DFT results

crystal	system	theory	remark	free-energy increase ΔG at 25 °C between the two states identified by ωB97M-V as setting the barrier [kJ/mol]
aqueous Si etch reaction in which water assisted by NH2(CH2)2NH2 splits the Si-Si bond of the model cluster SiH2(SiH3)-SiH3	3 further explicit waters, etchant at 1 mol/L, associative path	B3LYP-D4/C-PCM	this method missed its lab check	90.0
aqueous cleavage of the Si-Si bond of SiH2(OH)-SiH2BH3⁻ (a cluster model of boron-doped silicon) by HF2⁻	3 further explicit waters, etchant at 1 mol/L, associative path	B3LYP-D4/C-PCM	this method missed its lab check; continuum solvation is poor at so high a charge	153.5
aqueous cleavage of the Si-N bond of Si(NH2)3-NH2 (a cluster model of silicon nitride) by acetic acid	3 further explicit waters, etchant at 1 mol/L, associative path	B3LYP-D4/C-PCM	this method missed its lab check; ωB97M-V's Si-N barriers are far below those from measured etch rates	24.9
the aqueous cleavage of the In-O bond of In(OH)2(H2O)-OSn(OH)3 (a cluster model of an oxide of In, Ga, Zn or Sn, such as IGZO or ITO) by H3PO4	3 further explicit waters, etchant at 1 mol/L, a path on which the metal first binds the new group	B3LYP-D4/C-PCM	this method missed its lab check; the metal has fewer neighbors than in many solids, so may react far more easily than its film; the metal may hold too few waters; ωB97M-V's barriers on metals are below measured ones; forms with a further bridge, which can be much lower, were left out	44.2
aqueous cleavage of the Ti-N bond of Ti(OOH)(OH)2-NHTi(OH)3 (a cluster model of titanium nitride in peroxide) by HCl	3 further explicit waters, etchant at 1 mol/L, its parts already together, a path on which the metal first binds the new group	B3LYP-D4/C-PCM	this method missed its lab check; the metal has fewer neighbors than in many solids, so may react far more easily than its film; the metal may hold too few waters; ωB97M-V's barriers on metals are below measured ones; forms with a further bridge, which can be much lower, were left out	31.0
aqueous-phase attack of the NH2O⁻ ion that cleaves the Si–N bond of SiF3-N(SiH3)2 (a cluster representing silicon nitride)	3 further explicit waters, etchant at 1 mol/L, associative path	B3LYP-D4/C-PCM	this method missed its lab check; rough, as its top isn't a saddle; ωB97M-V's Si-N barriers are far below those from measured etch rates	276.3
the aqueous cleavage of the B-O bond of B(OH)2-OPO(OH)2 (a cluster model of borophosphosilicate glass) by F⁻	3 further explicit waters, etchant at 1 mol/L, associative path	B3LYP-D4/C-PCM	this method missed its lab check	28.8
aqueous oxidation of the Si-Si bond of SiH2(OH)-SiH2BH3⁻ (a cluster model of boron-doped silicon) by HO2⁻	3 further explicit waters, etchant at 1 mol/L, multistep oxidation	B3LYP-D4/C-PCM	this method missed its lab check; continuum solvation is poor at so high a charge	50.3
the aqueous cleavage of the Al-O bond of Al(OH)2(H2O)-OSi(OH)3 (a cluster model of a silicate of Al) by water	3 further explicit waters, in pure water, hydrolysis	B3LYP-D4/C-PCM	this method missed its lab check; the metal has fewer neighbors than in many solids, so may react far more easily than its film; the metal may hold too few waters; ωB97M-V's barriers on metals are below measured ones; forms with a further bridge, which can be much lower, were left out	51.5
wet-chemical scission of the organosilicate low-k model compound Si(CH3)(OH)2–OSiH3 at its Si–O bond by HF2⁻ plus NH4⁺ in aqueous medium	3 further explicit waters, etchant at 1 mol/L, its parts already together, associative path	B3LYP-D4/C-PCM	this method missed its lab check	72.4
aqueous reaction Si(OH)3-NH2 + HF + H3PO4 (Si–N cleavage, silicon nitride cluster model)	3 further explicit waters, etchant at 1 mol/L, its parts already together, associative path	B3LYP-D4/C-PCM	this method missed its lab check; ωB97M-V's Si-N barriers are far below those from measured etch rates	18.7
the aqueous cleavage of the Si-N bond of SiF3-NH2 (a cluster model of silicon nitride) by F⁻	3 further explicit waters, etchant at 1 mol/L, associative path	B3LYP-D4/C-PCM	this method missed its lab check; rough, as its top isn't a saddle; ωB97M-V's Si-N barriers are far below those from measured etch rates	37.3